AuInPd (space group F$\bar{4}$3m) by OFR2 → density of states N(E) averaged over approximately E$_{F}$ ± 0.4 eV 0.446 states/eV per atom
ordered IrGa$_{0.75}$Al$_{0.25}$ (space group P4/mmm) by vdW-DF-C09 → density of states N(E) averaged over approximately E$_{F}$ ± 0.2 eV 0.355 states/eV per atom
SnCu (space group Cmcm) by vdW-DF-cx → ΔE$_{f}$ -0.02 eV atom⁻¹
NaCa4B3N6 (space group Im-3m) by SG4 → hole conductivity effective mass (directional harmonic mean) 0.772 m₀, shear modulus (VRH average) 48.78 GPa, isotropic Young's modulus in the Voigt–Reuss–Hill (VRH) scheme 123.6 GPa, elastic constant C$_{11}$ 203.1 GPa, elastic constant C$_{12}$ 31.16 GPa
antiperovskite Sc$_{3}$InN (space group Pm$\bar{3}$m), under uniaxial strain of -2% in the [111] direction by LDA (remark: without LO-TO splitting) → maximum zone-center phonon frequency (no LO-TO splitting) 524 cm^-1
AlHf$_{2}$Ti (space group P4/mmm) by HSE (remark: without LO-TO splitting) → maximum zone-center phonon frequency (no LO-TO splitting) 277 cm^-1
AgCuAl (space group P$\bar{6}$m2) by r²SCAN → V/N 14.6 Å^3/atom
MgSn$_{5}$ (space group P$\bar{6}$2m), under uniaxial strain of +2.25% in the [0001] direction by LDA → density of states N(E) averaged over approximately E$_{F}$ ± 0.2 eV 0.492 states/eV per atom, uniaxial stress σ (positive in tension) 1.602 GPa